Calculated properties

trigonal Th3Se2S4 [P3m1] was studied in r2SCAN+rVV10, where its density equals 5.87 g/cm³, its energy above competing phases equals 229 meV/atom and its cohesive energy equals 6.13 eV/atom.

Within DFT (r2SCAN), tetragonal K2OsO2Cl4 [I4/mmm] is found to have a density of 3.44 g/cm³, an energy above competing phases of 14 meV/atom and a cohesive energy of 3.78 eV/atom. In experiments on it, the density is 3.42 g/cm³.

Within DFT (r2SCAN), La2UN3 [Immm] is found to have a density of 9.11 g/cm³, an energy above competing phases of 18 meV/atom, a cohesive energy of 6.19 eV/atom and a states at Fermi level of 0.51 per eV per atom.

tetragonal Li2AgF4 [I4/mmm] was studied in DFT (r2SCAN), where its density equals 2.75 g/cm³, its energy above competing phases equals 104 meV/atom and its cohesive energy equals 3.64 eV/atom.

RbO3 [P21/c] was studied in DFT (r2SCAN), where its density equals 3.13 g/cm³, its energy above competing phases equals 42 meV/atom and its cohesive energy equals 2.98 eV/atom.

Within DFT (r2SCAN), cubic VF3 [Fd-3m] is found to have a density of 2.59 g/cm³, an energy above competing phases of 15 meV/atom and a cohesive energy of 5.09 eV/atom. Experiment gives VF3 (R-3c) a cohesive energy of 5.09 eV per atom (heats of formation). Experiment gives VF3 (rhombohedral, R-3c) a density of 3360 kg/m³.

Within DFT-PBE, alpha-cristobalite SiO2 [P41212] is found to have a density of 2.17 g/cm³, an energy above competing phases of -337 meV/atom and a cohesive energy of 6.38 eV/atom. Experimentally, SiO2 (P41212) has a density of 2.3 g/cm³ (cristobalite, listed as specific gravity) and a cohesive energy of 6.4 eV per atom (α-cristobalite).

trigonal NaRhCd3 [P-3m1] was studied in r2SCAN+rVV10, where its density equals 7.04 g/cm³, its energy above competing phases equals 97 meV/atom, its cohesive energy equals 2.25 eV/atom and its states at Fermi level equals 0.43 per eV per atom.